Simulation summary

o-HfO₂ (No. 29), complex formed by Si replacing Hf and an O vacancy, charge +1, spin 1/2, on the O site with 4 Hf at a mean 2.18 Å, about C1 symmetry, nucleus: Hf with 6 O at 2.03 to 2.23 Å, 3.48 Å from the atom with the most spin by DD-PBE0 on HSE06 geometries (remark: hardly checked against measurements for such a metal; the electron may be partly the host's own; the orbital term is left out, and may be large; the isotropic part lacks core polarization) => ¹⁷⁷Hf Fermi contact hyperfine interaction 105 MHz, ¹⁷⁷Hf anisotropic hyperfine parameter b (A∥ = a + 2b) 11.5 MHz